Computed values

crystal & method & remark & result \\
\hline
single Re atom on freestanding pristine graphene & r2SCAN+rVV10 & this method missed its lab check & energy relative to bulk Re (at its deepest site) 7.80 eV; energy relative to bulk Re (at the transition state for passing through) 13.50 eV \\
one Re atom on free-standing monolayer 1T-PtSe2 with one Se vacancy in the upper face & r2SCAN+rVV10 & this method missed its lab check; a lower state that displaces an atom of the sheet isn't counted & energy relative to bulk Re (at its deepest site) 2.48 eV \\
one Re atom on free-standing pristine monolayer 1H-MoTe2 & r2SCAN+rVV10 & this method missed its lab check & energy relative to bulk Re (at its deepest site) 2.88 eV; energy relative to bulk Re (at the transition state for passing through) 6.49 eV \\
one Re atom on free-standing monolayer 1H-TaS2 with one Ta vacancy & rev-vdW-DF2 & the same calculation in r2SCAN+rVV10 missed its lab check & energy relative to bulk Re (at its deepest site) -4.62 eV; energy relative to an adatom on the pristine sheet (at its deepest site) -6.47 eV \\
single Re atom on freestanding pristine monolayer WSe$_2$ in the 1H phase & r2SCAN+rVV10 & this method missed its lab check & energy relative to bulk Re (at the transition state for passing through) 7.19 eV \\
single Re atom on freestanding 1H-WS$_2$ monolayer with an S divacancy formed by removing the top and bottom S atoms of one column & r2SCAN+rVV10 & this method missed its lab check & energy relative to bulk Re (at its deepest site) 3.63 eV; energy relative to bulk Re (at the transition state for passing through) 6.56 eV; energy relative to an adatom on the pristine sheet (at its deepest site) -3.18 eV; energy relative to an adatom on the pristine sheet (at the transition state for passing through) -0.26 eV \\
free-standing monolayer 1H-MoS$_2$ with a 21.8°, Mo-Mo-bonded 5-7 tilt boundary and one adsorbed Re atom & r2SCAN+rVV10 & this method missed its lab check; the saddle is unconfirmed & energy relative to bulk Re (at the transition state for passing through) 2.54 eV; energy relative to an adatom on the pristine sheet (at the transition state for passing through) -3.73 eV \\
single Re atom on freestanding pristine monolayer MoSe$_2$ in the 1H phase & r2SCAN+rVV10 & this method missed its lab check & energy relative to bulk Re (at its deepest site) 5.45 eV; energy relative to bulk Re (at the transition state for passing through) 6.69 eV \\